Calculated properties

## zinc-blende InAs (F-43m), Pb substituting for In, 1 in 16
DFT (LDA) results
remark: doubtful
substitutional energy: 1.07 eV

## NbMoS2Se2 (P-6m2), Sb substituting for Mo, 1 in 4
DFT (LDA) results
remark: doubtful: it includes the strain energy of another functional's geometry
substitutional energy: 4.57 eV